Calculated properties

Calculations on a neutral S self-interstitial in SnZnCu2S2Se2 [#42] (32-atom cell) with DFT-PBEsol yield a maximum change in position of a host atom of 1.104 Å.